1. Pca2_1 HfO$_{2}$ (001) slab in vacuum (6 cation layers), polar axis ∥ c, 1 (O → NH)/26 Å² on each face, +/− faces defined by as-cut P: r2SCAN+rVV10 (remark: not checked against measurements; the film left that phase as it relaxed, and what it became depends on the search) average cation Bader charge in cation layer 1 (counted from the positive polar surface) 2.55 e, average cation Bader charge in cation layer 2 (counted from the positive polar surface) 2.65 e, average cation Bader charge in cation layer 3 (counted from the positive polar surface) 2.65 e, average cation Bader charge in cation layer 4 (counted from the positive polar surface) 2.65 e, average cation Bader charge in cation layer 5 (counted from the positive polar surface) 2.65 e, average cation Bader charge in cation layer 6 (counted from the positive polar surface) 2.55 e
2. unsupported 6-cation-layer Hf$_{0.5}$Zr$_{0.5}$O$_{2}$ (010) slab cleaved from the monoclinic P21/c phase, alternating Hf/Zr layers, coverage of 1 H$_{2}$O per 27 Å² surface cell on each side: r2SCAN+rVV10 (remark: not checked against measurements; sensitive to the arrangement of H) layer-averaged cation Bader charge (cation layer 1, numbered from the side with the higher vacuum level) 2.64 e, layer-averaged cation Bader charge (cation layer 2, numbered from the side with the higher vacuum level) 2.66 e, layer-averaged cation Bader charge (cation layer 3, numbered from the side with the higher vacuum level) 2.66 e, layer-averaged cation Bader charge (cation layer 4, numbered from the side with the higher vacuum level) 2.66 e, layer-averaged cation Bader charge (cation layer 5, numbered from the side with the higher vacuum level) 2.66 e, layer-averaged cation Bader charge (cation layer 6, numbered from the side with the higher vacuum level) 2.65 e